Computed values

According to PBEsol, Al1 In1 Li2 S1 Se3 in P1 has a hole mass (harmonic mean over directions) of 0.600 m_e and a median energy of the optical transitions of 5.632 eV. At the r2SCAN level, Cd2 Mg1 Te3 in Cc (+0.5% uniaxial strain along [010]) shows a mean electron mass of 0.14 electron masses. At the SOGGA11 level, Fe5 Ir1 Si2 in P-4m2 shows a net moment of 1.2 μB per atom. According to HSE06, Al1 In1 Se2 in I-42d has a mean electron mass of 0.35 electron masses. According to r2SCAN, Al1 Cr8 in I4/mmm (+1% uniaxial strain along [001], other dimensions held) has a computed band gap of 0.0 eV. According to HSE06, Al2 Ni1 Ru1 in P4/mmm has a density of states within about 0.2 eV of the Fermi level of 0.133 states/eV per atom. At the r2SCAN level, aluminium tantalate in P1 (remark: doubtful) shows a hole mass (harmonic mean over directions) of 2.977 m_e. At the SevenNet-0+D3(BJ) (machine-learned potential) level, chromium diiodide in Cmc21 (remark: doubtful: it relaxed to a cell whose proportions differ from the given one's by over 8%) shows a bulk modulus of 24 GPa. According to rVV10, C11H20As2O3 in P1 has a volume of 10 Å³ per atom. According to r2SCAN, a two-dimensional crystal of Mo1 S4 Sn1 (+3.2% biaxial strain in its plane) has an ionization potential of 6.3 eV. According to HSE06, Rb2NaNbO4 in I-42m has a computed smallest direct gap of 4.952 eV. According to r2SCAN, Al1 Fe14 Mn1 in Cmmm (+0.5% uniaxial strain along [001]) has a computed band gap of 0.0 eV. At the HSE03 level, PtCoNi2Si8 in R-3m (at 6 GPa) shows a volume of 13 Å³ per atom. At the r2SCAN level, Fe1 La2 Ni1 Ru2 in C2/m shows a density of 9.112 g/cm³, a mean distance to the nearest neighbour of 2.688 Å, a lattice constant a of 8.867 Å, a lattice constant b of 5.549 Å, a lattice constant c of 5.052 Å and a β of the conventional cell of 119.3 °. At the r2SCAN level, Ag1 C1 Hf1 Nb1 in P2/m shows a volume of 16 Å³ per atom. According to r2SCAN, V4CoNi3Si4 in Pmm2 (at 8 GPa) has a lattice constant a of 3.754 Å, a lattice constant b of 3.758 Å, a lattice constant c of 10.93 Å, a density of 5.933 g/cm³, a mean distance to the nearest neighbour of 2.281 Å and a shortest distance from V to its first shell of neighbours of 2.262 Å.